Simulation summary

O2 adsorbed on Pt(111)-(2×2)-O with 0.25 ML O in fcc hollows, associative (non-dissociative) adsorption at 0.94 nm⁻² by RPBE => shortest bond from adsorbate O to surface Pt 2.15 Å